Simulation summary

- Mo(110), with half a layer of O in threefold hollows (2×1), surface Mo atom (bonded to O and 10 Mo, and to O of the adsorbate; 1.2 Å below the adsorbate-free surface's top heavy atom; one of 2 alike) beside reacted N2O (split into N2 (on Mo) and O (on Mo)), coverage 0.89 per nm²: r2SCAN on r2SCAN+rVV10 geometries (remark: other products may be lower) ground-state QTAIM charge of Mo 0.72 e, Bader charge of Mo with the core hole (hole charge included) 0.26 e